When an N atom (bonded to H and 2 C, and to Ti of the surface) of intact adsorbed pyrrole on bare TiSi2 (001) substrate (C54 phase) (surface concentration Γ = 0.64 nm⁻²) is calculated with RPBE ΔSCF on r2SCAN+rVV10 geometries (remark: not checked against measurements; the thin slab distorts; the surface is metastable, as it has a lower form), the core-level N 1s binding-energy shift (relative to N bonded to H and 2 C in gaseous pyrrole, after adding the adsorbate-free surface's work function) is -2.28 eV.